First-principles data

According to PET-OMAD-S (machine-learned potential), GaAuTi (space group F4̄3m) has a polycrystalline longitudinal sound velocity of 4.567 km/s, a transverse elastic wave velocity in the polycrystal of 2.383 km/s and a Θ_D (elastic) of 302.0 K.

At the DFT (PBEsol) level, AgLiNaSb (space group F4̄3m) shows a polycrystalline longitudinal sound velocity of 3.812 km/s, a transverse elastic wave velocity in the polycrystal of 2.146 km/s and a Θ_D (elastic) of 264.1 K.

According to DFT (PBEsol), Sb3AsN4O4 (space group P1) has a polycrystalline longitudinal sound velocity of 3.127 km/s, a transverse elastic wave velocity in the polycrystal of 1.726 km/s and a Θ_D (elastic) of 215.7 K.

At the DFT (PBEsol) level, AlB₃PNAs₂ (space group Cm) shows a polycrystalline longitudinal sound velocity of 7.974 km/s, a transverse elastic wave velocity in the polycrystal of 4.719 km/s and a Θ_D (elastic) of 668.9 K.